1. gaseous [(NbF5)2]⁺, doublet, cation of: niobium pentafluoride dimer: ωB97X-D3(BJ) minimum Hirshfeld charge on a single Nb atom 1.17 e, most positive stockholder (Hirshfeld) charge of any Nb atom 1.18 e, minimum Hirshfeld charge on a single F atom -0.20 e, most positive stockholder (Hirshfeld) charge of any F atom 0.12 e, Hirshfeld spin population on each Nb atom 0.00, lowest Hirshfeld spin population on a single F atom 0.00